Calculated properties

Task: estimate the DFT-r2SCAN result for TiRbBr3 (P63/mmc, #194).
Answer: density of states within about 0.2 eV of the Fermi level 0.535 states/eV per atom and spin polarisation near the Fermi level 80.49 %

Task: estimate the PET-MAD-S 1.6 (machine-learned potential) result for Cu2LiSbS4 (I-42m, #121).
Answer: lowest optical phonon at the zone centre (negative if imaginary) 76.54 cm⁻¹